With HSE06 with spin-orbit coupling, we obtain for BiScTe3 [R3m] a band gap with spin-orbit coupling in HSE06 of 0.00 eV.
With DFT (r2SCAN), we obtain for La2Rh5B4(111) surface [Fmmm, #69] a surface energy of 1.80 J/m2.